Calculated properties

Formula & Symmetry & Functional & Remark & Result \\
\hline
Sr2PdCu4Ge3 & P-4m2 & r2SCAN & - & CIE L* 77; CIELAB red-green coordinate a* 2; CIELAB b* 3; C* (CIELAB color) 4 \\
Ba2LaRh & P4/nmm & r2SCAN & - & total magnetic moment per atom 0.02 Bohr magnetons per atom \\
MgCd(NO2)4·2H2O & C2/c & r2SCAN & - & elastic stiffness C11 33.8 GPa; elastic stiffness C12 18.8 GPa; elastic stiffness C13 17.5 GPa; elastic stiffness C22 38.7 GPa; elastic stiffness C23 23.6 GPa; elastic stiffness C33 47.2 GPa \\
CaIn2Ga & P4/mmm & r2SCAN & - & real part of the dielectric function at 633 nm -27; imaginary part of the dielectric function at 633 nm 16 \\
Ag5Ga7 & C2/m & r2SCAN & - & ΔEf 0.12 eV atom⁻¹ \\
delafossite LaCuO2 & - & HSE06 & - & theoretical Eg 3.87 eV \\
Ba2Au3In4Ge & P-4m2 & r2SCAN & - & atomic volume 26.4 Å³/atom \\
Sr2RhPaO6 & Fm-3m & r²SCAN + SOC & - & spin-orbit-induced spin splitting in the valence band 0.00 meV; spin-splitting coefficient αVB 0.00 eV Å; conduction-band spin splitting 0.00 meV; conduction-band spin-splitting coefficient α 0.00 eV Å \\
NbF4 & I4/mmm & r²SCAN+rVV10 & - & electron effective mass in the ab plane 2.3 mₑ; me*[001] 3.2 mₑ \\
RbSmS4 & P4/nbm & r²SCAN+rVV10 & 4f levels left out & theoretical Eg 1.38 eV \\
LiVH4P4O14 & P-1 & r²SCAN+U+rVV10 & - & atomic volume 10.4 Å³/atom \\
Sc2NbGa3 & Cmmm & r2SCAN & metallic, and in good metals electrons carry most of the heat & Pugh's ductility index (B/G) 1.97; speed of sound (longitudinal) 5.25 km s⁻¹; sound velocity vT (shear mode) 2.89 km s⁻¹; average sound speed v_avg 3.22 km s⁻¹; Debye characteristic temperature 369 K; theoretical minimum κL 0.91 W/(m K) \\